First-principles data

Calculations on H interstitial in amorphous In-Ga-Zn-O (In:Ga:Zn = 5:1:6) (162-atom cell, configuration 2, Fermi energy at the conduction band edge, ½H$_2$ reference) with DD-PBE0 (remark: a learned potential made the glass; not checked against measurements) yield a formation energy of the most favorable site in the +1 charge state of -0.89 eV. With HSE06 (relaxed in HSE06), we obtain for H interstitial in amorphous In-Ga-Sn-O (In:Ga:Sn = 4:1:1) (155-atom cell, configuration 6, Fermi energy at the conduction band edge, ½H$_2$ reference) (remark: a learned potential made the glass; not checked against measurements; includes a lasting rearrangement of the glass) a formation energy at the energetically preferred site for a hydroxyl beside a pair of trapped electrons, net charge -1 of -0.13 eV.